DFT results

Formula, Symmetry, Method, Remark, Reaction exothermicity with solid sulfur [eV atom⁻¹]
CuPdSn, "Pnma, #62", r2SCAN meta-GGA, the crystal is unstable, 1.09